Simulation summary

Compound, Symmetry, Case, Method, Remark, Result
gas-phase dissociative ionization e⁻ + SiBr(NMe2)2 → Si(NMe2)2⁺ + Br + 2 e⁻, -, -, PBE0-D3(BJ)//ωB97X-D3(BJ), not checked against measurements, thermodynamic threshold (T = 0 K) 9.75 eV
180° polarization domain wall on (101̄0) in wurtzite-structure Al₀.₂₅₀Ga₀.₇₅₀N, -, "zigzag-type IDB*, one random solid-solution snapshot, N = 216 sites", r2SCAN on r2SCAN+rVV10 geometries, not checked against measurements, "domain wall energy 315 mJ/m²; mean domain-wall motion barrier (rigid planar wall, one step) 565 mJ/m²"
the aqueous equilibrium [Cu(C2H7NO)(H2O)4]²⁺ ⇌ [Cu(C2H7NO)(OH)(H2O)2]⁺ + H2O + H⁺, -, "ligand, in any protonation state: ethanolamine", PBE0-D3(BJ)/SMD//B3LYP-D4 with 12 explicit outer waters, the same calculation in ωB97M-V/SMD missed its lab check; the method's mean absolute error on like measurements is 2.2 log units, acidity constant pK_a at 25 °C 4.2
BiCl₄(H₂O)₂⁻ (aq), -, singlet with an octahedral ligand arrangement, ωB97M-V/SMD//B3LYP-D4 with no outer waters, -, IAO charge on Bi 1.38 e; IAO atomic charge averaged over the Cl ligands -0.64 e; average H2O ligand charge (IAO) 0.09 e; most positive H atomic charge (IAO) 0.425 e
a-InGaZnO₄ obtained at a quenching rate of 3 K ps⁻¹, -, "O atom (bonded to 2 Ga and 1 Zn; 3.16 Å from the defect) at interstitial H (charge +1; as a hydroxyl; nearest metals Ga at 2.3 Å, Ga at 2.6 Å, In at 2.8 Å, In at 3.1 Å and In at 3.1 Å)", LAK on r2SCAN geometries, such values missed their lab check; a learned potential made the glass, ¹⁷O C_Q 4.02 MHz
elementary step *O₂ → 2 *O on Ru(0001) in the presence of 1.9 adsorbed EtCp per nm², -, 1.59 nm² surface supercell, RPBE//rev-vdW-DF2, not checked against measurements; an adsorbed state may be short-lived, energy of reaction with all species adsorbed separately -2.66 eV
amorphous In-Ga oxide (In:Ga = 3:1), -, "O atom (bonded to 2 In and 1 Ga; 2.95 Å from the defect) at an O vacancy holding one H (charge +1; as H on metal; the missing O was bonded to 3 In and 1 Ga; nearest metals In at 2.1 Å, In at 2.4 Å, In at 2.5 Å, Ga at 3.2 Å and Ga at 3.4 Å)", DFT (r2SCAN), such values missed their lab check; a learned potential made the glass; includes a lasting rearrangement of the glass, ¹⁷O C_Q 5.00 MHz; quadrupolar asymmetry 0.54
ionization of aqueous C₃H₇NO₃ to C₃H₆NO₃⁻ and H⁺, -, "ligand, in any protonation state: L-serinate", r2SCAN-D4/SMD//B3LYP-D4 with no outer waters and a literature proton hydration energy, the same calculation in ωB97M-V/SMD missed its lab check; the method's mean absolute error on like measurements is 3.4 log units, acidity constant pK_a at 25 °C 11.3
amorphous SiO2 with 4.1 OH per nm², -, "trimethoxy(propyl)silane adsorbed, 1.45 nm² cell, gas at 10 Pa", transition-state theory on r2SCAN+rVV10, not checked against measurements; one patch of a glass that a learned potential made; the slab has a lower form, "log10 of the equilibrium fractional coverage by the intact molecule at 250 °C, ignoring reactions -3.6"
H interstitial in 2:1:1 (In:Ga:Zn) amorphous In-Ga-Zn oxide, -, "charge state +1, H forms a hydroxyl on an O with three In neighbours (2.20, 2.27, 2.42 Å), nearest other O 2.39 Å from H", DFT (r2SCAN), a learned potential made the glass; this method's wavenumbers just missed their lab check, harmonic ν(O-H) 3682 cm^-1; R_O-H 0.970 Å; Bader charge on H 0.57 e
Ag, -, substitutional Sb impurity (Sb_Ag), DFT (r2SCAN), the same calculation in PBEsol missed its lab check, "V_rel 8.0 Å^3; strain derivative of the formation energy under tensile biaxial strain in the (111) plane -56 meV/%; dE_f/dε (uniaxial stress ∥ [100], tensile ε > 0) -7 meV/%"
AlN(101̄0) slab with a single H adsorbed on every top-layer N and a single NH₂ on every top-layer Al, -, "band of the N-H stretch of weakly hydrogen-bonded NH bonded to three Al (one mode per cell) at the reacting site after the step N-H* + SiMe3(NMe2) → N-SiMe3* + HNMe2, 0.9 nm² supercell", rev-vdW-DF2, not checked against measurements; the product may have lower forms, out-of-plane IR intensity per cell 9.0 km/mol
H/Si(100)-(2×1) at one H per dimer atom, -, "reaction HfI4 → HfI3* + I* (opening one of the surface's Si-Si bonds), 1.18 nm² supercell, gas pressure 10 Pa", transition-state theory on HSE06-D3(BJ)//r2SCAN+rVV10, "r2SCAN+rVV10 missed its lab check on sticking probabilities; a lower path may exist; the product can fall back, so it assumes a further step that takes 1 s; with estimated vibrations", "log10 of the net rate per site in s⁻¹ at 150 °C, for this reaction in the absence of competing ones -28.4; log10 of the net rate per site in s⁻¹ at 250 °C, for this reaction in the absence of competing ones -25.8; log10 of the net rate per site in s⁻¹ at 350 °C, for this reaction in the absence of competing ones -24.0; log10 of the net rate per site in s⁻¹ at 450 °C, for this reaction in the absence of competing ones -22.7"
bare W(110), -, "reaction [C5H7O2]* + MoOF4 → F* + [C5H7O2]MoOF3* at a full inhibitor layer of acetylacetone (enol) (bound by Hacac → C5H7O2* + ½ H2; 2.7 per nm²), 1.48 nm² cell, gas at 10 Pa", transition-state theory on optB88-vdW//r2SCAN+rVV10, "not checked against measurements; an unconfirmed saddle; the adsorbed precursor is ionized, so this holds only at about one per cell; with estimated vibrations", log10 of the rate constant from the adsorbed state in s⁻¹ at 400 °C 3.5
Sn₅Rh₆B₂, P6̄2m, DFT-r2SCAN optimised crystal structure, DFT (PBEsol), -, "ρλ along the a axis at constant λ 23.9 ×10⁻¹⁶ Ω m²; c-axis ρ₀λ figure of merit in the constant-mean-free-path approximation 22.1 ×10⁻¹⁶ Ω m²; ρ×λ figure of merit (constant mean free path, from the isotropic average of the conductivity tensor) 23.3 ×10⁻¹⁶ Ω m²"
Dy2O3, Ia-3, interstitial Cu, hybrid DFT (HSE06), a lower state may be missing; the carriers may be the host's own; this method missed its lab check on levels, "zero-phonon line for electron capture in charge state +2 4.20 eV; Franck–Condon relaxation energy on electron trapping by the +2 charge state 1.60 eV; vertical emission energy for radiative electron capture by the +2 state 2.60 eV; spectral width of the emission at T = 300 K (e⁻ capture, initial q = +2) 0.76 eV"
Si–Si scission by aqueous NH₄⁺/HF₂⁻ in Si(OH)₃-SiH₃ (Si cluster model), -, "3 additional explicit water molecules, 1 M preassociated etchant, associative pathway", ωB97M-V/SMD//B3LYP-D4, this method missed its lab check, "E_el(reactant complex) − E_el(separated reactants) -51.0 kJ/mol; TS1 electronic energy relative to the free reactants (Si-F bond forms) -21.1 kJ/mol; electronic energy change from the separated reactants to the first intermediate (adduct) -32.1 kJ/mol; electronic energy of TS2 (Si–Si bond cleavage) relative to separated reactants 2.2 kJ/mol; relative electronic energy of the second intermediate (bond cleaved, new group at the center, separated reactants set to zero) -16.3 kJ/mol; electronic energy of the third transition state relative to the separated reactants (Si-F forms and H transfer) 14.0 kJ/mol"
clean (1̄11)-oriented monoclinic ZrO₂ surface, -, "Hf atom (bonded to 3 N and 5 C, and to 2 O of the surface) of intact adsorbed HfCp(NMe2)3, adsorption density 0.75 nm⁻²", PBEsol ΔSCF on r2SCAN+rVV10 geometries, "its lab check passed, but had no case like this; its calibration, in a metal, may not carry over; less sure for a transition metal in a compound", Hf 4f7/2 XPS binding energy referred to the vacuum level of the surface before adsorption and calibrated to a single measured peak 20.80 eV
transition state in the aqueous cleavage of the In-O bond of In(OH)F(H2O)-OIn(OH)2(H2O) (a cluster model of In2O3) by water, -, "3 further explicit waters, in pure water, hydrolysis; at this point: In-O breaks", ωB97M-V/SMD//B3LYP-D4, -, Wiberg bond index of the In–O bond to the leaving group 0.09; intrinsic atomic orbital partial charge on the central indium atom 1.64 e; net atomic charge of the leaving O from IAO population analysis -0.92 e
CH2C adsorbed on Si-terminated C54-TiSi2(111), -, -, r2SCAN+rVV10//rev-vdW-DF2, the same calculation in rev-vdW-DF2 missed its lab check, "E_f (vs. CH₄(g), H₂(g)) 2.65 eV"
polar-oriented Al₀.₂₅Ga₀.₇₅N with Si₃N₄ overlayers, -, Si atom (bonded to 4 N at 1.71 to 1.78 Å; 5.9 Å from the defect's centre; 5.0 Å into the amorphous Si3N4 from the interface at the N face (000-1) of Al0.25Ga0.75N) at interstitial H (charge +1; 1.5 Å into the amorphous Si3N4 from the interface at the metal face (0001) of Al0.25Ga0.75N) in a stack, r2SCAN ΔSCF on HSE06 geometries, atoms' shifts narrowly missed their lab check; one small model of the interface; the frozen core made Si's shifts 12% too large in test molecules, Si 2p core-level shift relative to the same atom in the defect-free structure 0.23 eV
amorphous In-Ga-Zn oxide (In:Ga:Zn = 3:2:1), -, "O atom (bonded to 3 In at 2.02 to 2.26 Å), defect-free, quenched sample 2", HSE06 on r2SCAN geometries, such values missed their lab check; a learned potential made the glass, ¹⁷O C_Q 4.50 MHz
Ge (Fd-3m) with Bi on 0.781% of the Ge sites (3.4×10²⁰ cm⁻³), -, "periodic array of neutral dopants, at the undoped r2SCAN lattice, no spin-orbit coupling, conduction band edge taken at L", LAK on r2SCAN geometries, not checked against measurements, "penetration of the Fermi level into the rigid conduction band of the undoped host filled with as many electrons 0.271 eV; electronic density of states at E_F from the undoped band structure, rigidly filled with the same number of conduction electrons 2.1e+21 per eV per cm³"
a-InGaZnO (In:Ga:Zn = 1:3:2), -, "In atom (neighbours O at 2.09, 2.14, 2.16, 2.17 and 2.26 Å; nearest metal Zn at 3.03 Å; 5.8 Å from the defect) at an O vacancy holding one H (charge 0; as H on metal; the missing O was bonded to 2 Ga and 1 Zn; nearest metals Ga at 1.7 Å, Zn at 2.0 Å, Ga at 2.8 Å, Ga at 3.3 Å and Ga at 3.3 Å)", HSE06 on r2SCAN geometries, not checked against measurements; a learned potential made the glass; it may ionize in a larger cell; this method's Ga and In couplings were 30 to 70% too small in two measured radicals; the isotropic part lacks core polarization; this form is never the stable one in HSE06, ¹¹⁵In hyperfine tensor average (A_xx + A_yy + A_zz)/3 54.7 MHz; ¹¹⁵In HFCC (smallest-magnitude principal component) 54.1 MHz; ¹¹⁵In A-tensor principal value (middle by absolute value) 54.6 MHz; largest-magnitude principal value of the ¹¹⁵In hyperfine tensor 55.5 MHz
gas-phase abstraction Ir(MeCp)(chd) + NH2 → Ir(cyclo[C(CH2)CHCHCHCH])(chd) + NH3, -, "chd: 1,3-cyclohexadiene", transition-state theory with Eckart tunneling on PBE0-D3(BJ)//ωB97X-D3(BJ), not checked against measurements, log10 of the bimolecular rate constant in cm³/(molecule·s) at 100 °C (high-pressure limit) -15.0; log10 of the bimolecular rate constant in cm³/(molecule·s) at 200 °C (high-pressure limit) -14.8; log10 of the bimolecular rate constant in cm³/(molecule·s) at 300 °C (high-pressure limit) -14.6; log10 of the bimolecular rate constant in cm³/(molecule·s) at 400 °C (high-pressure limit) -14.4
bare Mo(110) surface, -, "reaction [C2H5O]* + HfCl4 → Cl* + [C2H5O]HfCl3 at a full inhibitor layer of ethanol (bound by EtOH → C2H5O* + ½ H2; 5.9 per nm²), less one molecule per cell,, 1.54 nm² surface unit cell", r2SCAN+rVV10, not checked against measurements; the reference layer relaxed to a lower form; the top may be a constrained point on the way into the layer, transition-state energy referenced to the reactants at infinite separation 0.08 eV
a-InGaZnO (In:Ga:Zn = 5:1:6), -, "O atom (bonded to 1 In and 3 Zn; 3.32 Å from the defect) at an O vacancy (charge 0; the missing O was bonded to 1 In, 1 Ga and 1 Zn; nearest metals Ga at 1.5 Å, Zn at 1.7 Å, In at 2.4 Å, Zn at 3.2 Å and In at 3.7 Å)", DFT (r2SCAN), such values missed their lab check; a learned potential made the glass, ¹⁷O C_Q 1.34 MHz; quadrupolar asymmetry 0.20
Al vacancy on Al/Pt-terminated fluorite PtAl2(110), -, unreconstructed surface, r2SCAN + transition-state theory with r2SCAN vibrations, this method missed its lab check on pure metals' adatoms; this ideal face wouldn't be stable in equilibrium, "log10[D_d (cm²/s)] along [1̄10] at T = 300 °C -9.9; log10 [δ_sD_s (cm³/s)] along [1̄10], 100 °C, stoichiometric compound -35.5; log10 [δ_sD_s (cm³/s)] along [1̄10], 300 °C, stoichiometric compound -26.5; log10 [δ_sD_s (cm³/s)] along [1̄10], 400 °C, stoichiometric compound -24.0"
S on Zr's site in free-standing monolayer 1T-ZrS2, -, -, hybrid DFT (HSE06), "such sites, shapes and spins missed their lab check", "M_tot (spin only, q = +2) 0.0 Bohr magnetons; M_tot (spin only, q = +1) 1 Bohr magnetons; M_tot (spin only, q = 0) 0.0 Bohr magnetons; M_tot (spin only, q = -1) 1 Bohr magnetons; M_tot (spin only, q = -2) 0.0 Bohr magnetons"
wurtzite Al₀.₈₃Sc₀.₁₇N with charge-compensating vacancies on 4.17% of cation sites and 4.17% of N sites, -, "zero stress, one Al₃₈Sc₈N₄₆ special quasirandom structure (SQS), single-domain", DFT-LDA, -, "33 component of the piezoelectric stress tensor e 2.39 C/m2; 31 component of the piezoelectric stress tensor e -0.81 C/m2; 15 component of the piezoelectric stress tensor e -0.29 C/m2; e31,f -2.21 C/m2"
α-Al2O3, R-3c, "Mn on Al's site, charge -1, 5 unpaired electrons, no free-carrier scattering, averaged over directions", HSE06 (partly with r2SCAN force constants) + T-matrix and Boltzmann transport, the same calculation in r2SCAN missed its lab check on dopants that give free carriers; the defect's scattering is probably a little low; leaves out scattering by the defect's spin or reorientation, critical defect concentration for a 10% drop in κ_L at 300 K 4.6e+19 cm^-3; critical defect concentration for a 50% drop in κ_L at 300 K 9.8e+20 cm^-3
amorphous Ga-Zn oxide (Ga:Zn = 1:5), -, "Zn atom (bonded to 4 O; 3.88 Å from the defect) (the higher in coupling of 2 such) at an O vacancy holding one H (charge -1; as H on metal; the missing O was bonded to 4 Zn; nearest metals Zn at 1.8 Å, Zn at 1.8 Å, Zn at 2.2 Å, Zn at 2.7 Å and Zn at 3.3 Å)", LAK on r2SCAN geometries, "such values missed their lab check; a learned potential made the glass; metals trap two of the electrons, and in HSE06 such forms are almost never as stable as charge +1", ⁶⁷Zn quadrupole coupling constant (C_Q) 10.7 MHz